First-principles data

MnCs$_2$HF$_5$ in I4mm, No. 107 by PBE => largest spin moment on one atom 2.970 μB, energy of mixing from Cs2MnF6 and Cs2MnH6 in the Fm-3m structure -25.45 meV/atom
ZrHf$_2$S$_6$ in C2/m, No. 12, isolated sheet, 2-layer slab by PBE+D3(BJ) => mean distance to the nearest neighbour 2.540 Å, height between the outermost atoms 8.694 Å, mean spacing of the layers 5.774 Å
spinel Rh$_2$MnO$_4$, neutral Rh$_{Mn}$ defect, supercell size: 28 atoms by r²SCAN => net spin moment of the cell 2 μB, largest spin moment on one atom 4.369 μB
KHgAs in P63/mmc, neutral As vacancy, 24-atom cell, from the pure elements by PET-OMat-S+D3(BJ) (machine-learned potential) => formation energy 1.06 eV
SiSn in R-3m by PBEsol => lattice constant a 4.176 Å, lattice constant c 21.21 Å
Sc3InN4 in R-3m, (11-20) surface, 6.4 Å film by PBEsol => theoretical smallest direct gap 1.096 eV
(11-20)-oriented TaHfSi$_2$ surface in R-3m, No. 166, thickness t = 7.3 Å by MACE-MPA-0 (machine-learned potential) => surface energy 1.67 J/m²
(010)-oriented CaBAs surface in C2/m, No. 12, thickness t = 5.3 Å by r²SCAN => mean distance to the nearest neighbour 2.238 Å, distance between the film's outermost nuclei 4.075 Å, shortest distance between two atoms 1.547 Å